DFT results

ZnBeTe2 [I-42d], temperature: 300, mass of: Zn, mass: 24.3 by Boltzmann equation in r2SCAN+rVV10, with Zn's mass set to 24.3 -> r2SCAN Boltzmann-transport lattice thermal conductivity κ_lat at 300 K, averaged over x, y and z, with the mass of one element artificially changed 32.01 W/(m K), lattice thermal conductivity along the most conductive direction at 300 K (BTE, r2SCAN, atomic mass of one element changed) 33.37 W/(m K), lattice thermal conductivity along the least conductive direction at 300 K (BTE, r2SCAN, one element's atomic mass modified) 29.29 W/(m K), lattice thermal conductivity anisotropy κ_max/κ_min at 300 K with one element's mass changed (BTE, r2SCAN) 1.14, κ_lat (avg., isotopically pure, 300 K, r2SCAN-BTE, mass of one element modified) 40.74 W/(m K), r²SCAN BTE mode-averaged phonon linewidth normalized by frequency at 300 K with mass substitution on one element 0.35 %